Calculated properties

When a Zn atom (bonded to 4 O at 1.88 to 2.03 Å) in InGaZnO4 in a low-density amorphous state at 4.75 g/cm³ (no defects, quench #6) is calculated with r2SCAN with semicore states (remark: such values missed their lab check; a learned potential made the glass; the sign means little, as η is near 1), the ⁶⁷Zn quadrupolar coupling constant C_Q is -17.1 MHz.